dried amorphous SiO2, with strained, exposed Si and 1.4 free OH per nm², reaction BCl3 → BCl2* + Cl*, 1.45 nm² cell
functional: r2SCAN+rVV10
remark: one patch of a glass that a learned potential made; the slab has a lower form
length of the Cl-Si bond created by the reaction, measured in the product: 2.04 angstrom
length of the B-O bond created by the reaction, measured in the product: 1.34 angstrom